First-principles data

When PF₃-precovered (3.7 nm⁻²), Si-terminated Mo₃Si(110) with adsorbed SiH₂Cl₂ (1.35 nm² surface supercell) is calculated with rev-vdW-DF2 (remark: the layer rearranges into a higher form than its reference, and a lower one may exist; an adsorbed state may be short-lived), the closest Si(ads)–Mo(surf) contact is 2.60 Å, the d_min(Si_ads-Si_surf) is 2.72 Å, the closest H(ads)–Mo(surf) contact is 1.80 Å, the largest Cl-Si bond length inside the adsorbate is 2.11 Å and the largest Si-H bond length inside the adsorbate is 1.71 Å.